Simulation summary

trigonal Mn₅Te₈ (P3̄m1) by r2SCAN+rVV10 → magnetic moment 1.46 μB per atom
triclinic KCu₂OsBr₈ (P1̄) by r2SCAN+rVV10 → magnetic moment 0.00 μB per atom
La15YIn4 (P4/mmm) by r2SCAN → magnetic moment 0.00 μB per atom
cubic ScCo₄In (F4̄3m) by r2SCAN → magnetic moment 1.07 μB per atom
monoclinic Na₃Y₂TiTe₆ (C2/m) by r2SCAN+rVV10 → magnetic moment 0.00 μB per atom
monoclinic Rb₂K₃RuO₆ (C2/m) by r2SCAN → magnetic moment 0.00 μB per atom
orthorhombic CuSnVS₄ (Imma) by r2SCAN → magnetic moment 0.00 μB per atom
La3Co7Ni2 (R-3m) by r2SCAN → magnetic moment 0.15 μB per atom
monoclinic Co₅Al (C2/m) by r2SCAN → magnetic moment 1.49 μB per atom
monoclinic TlCrBr₄ (C2/c) by r2SCAN+U+rVV10 → magnetic moment 0.50 μB per atom
monoclinic La₈Co₃Rh₂ (C2/m) by r2SCAN → magnetic moment 0.00 μB per atom
rhombohedral RbPaSe₂ (R3̄m) by r2SCAN+rVV10 → magnetic moment 0.00 μB per atom
monoclinic NiCrTe₂ (P2₁/c) by r2SCAN+rVV10 → magnetic moment 0.00 μB per atom
Gd2Ti2O5S2 (I4/mmm) by r2SCAN → magnetic moment 0.00 μB per atom
monoclinic Sr₆Co₃FeO₁₂ (C2) by r2SCAN+U → magnetic moment 0.59 μB per atom
Na2Cu2(P2O7)F2 (C2/c) by r2SCAN → magnetic moment 0.00 μB per atom